DFT results

At the ωB97M-V//ωB97X-D3(BJ) level, gaseous La(NHMe)2 (name: bis(methylamido)lanthanum) (remark: not checked against measurements) shows an electron affinity (adiabatic) of 0.64 eV.